crystal, space group, functional, density of states within about 0.4 eV of the Fermi level [states/eV per atom], highest zone-centre vibration of the computed cell [cm⁻¹]
YCoGe, P4/nmm, GGA-PBEsol, 0.905, 260.1